compound; space group; functional; result
Li6Ho(BO3)3; P21/c; r²SCAN; "me* (8° from [10−1]) 0.52 mₑ; me* (3° from [101]) 0.75 mₑ; electron m* (∥ b) 0.91 mₑ"
BaMo2O5(SeO3)2; Cmc21; r²SCAN; "electron effective mass along the a axis 1.9 mₑ; electron effective mass along c 5.8 mₑ; electron m* (∥ b) 7.3 mₑ"
Li2ScInS4; P2/m; r²SCAN; "electron effective mass me* at 2° from a 0.26 mₑ; electron m* (∥ b) 0.54 mₑ; effective mass of electrons at an angle of 2° to the normal of the ab plane 10 mₑ"
SrTh(BO3)2; R-3; r²SCAN; "mn* parallel to the (001) plane 0.62 mₑ; electron effective mass along c 0.73 mₑ"
KLi2AgBr4; I-42m; r2SCAN+rVV10; "mn* parallel to the (001) plane 0.44 mₑ; electron effective mass along c 0.39 mₑ"
NaLiCe2Br8; P2/m; r2SCAN+U; electron m* (∥ b) 9.7 mₑ
BaCuCrF7; Cc; r2SCAN+U; electron effective mass along c 5.4 mₑ
Ra3TiO5; I4/mcm; r²SCAN; "mn* parallel to the (001) plane 1.1 mₑ; electron effective mass along c 1.4 mₑ"
CoMn2Fe3(PO4)6; P1; r2SCAN+U; "effective electron mass at 19° to the b* axis 4.5 mₑ; electron effective mass along the a axis 8.0 mₑ"
AgZnF3; R-3c; r²SCAN; "mn* parallel to the (001) plane 0.42 mₑ; electron effective mass along c 0.46 mₑ"
Cr3O8; Pnnm; r2SCAN+U; "electron effective mass along c 1.4 mₑ; electron m* (∥ b) 14 mₑ; electron effective mass along the a axis 17 mₑ"
Sr2Bi2O2Se3; C2/m; r²SCAN; "electron m* (∥ b) 0.16 mₑ; effective mass of electrons at an angle of 19° to the normal of the (100) plane 0.54 mₑ; electron m* at 19° relative to the c axis 5.0 mₑ"
Gd2O2Te; I4/mmm; r²SCAN; mn* parallel to the (001) plane 1.7 mₑ
Rb2MgPaSe4; P2/m; r2SCAN+rVV10; me* (10° from [101]) 21 mₑ
TlSr2MnO5; P4/mmm; r2SCAN+U; "mn* parallel to the (001) plane 0.97 mₑ; electron effective mass along c 0.33 mₑ"
AgBeCl3; P21/c; r2SCAN+rVV10; "electron effective mass me* at 11° from a 0.42 mₑ; electron m* (∥ b) 0.48 mₑ; effective mass of electrons at an angle of 11° to the normal of the ab plane 0.62 mₑ"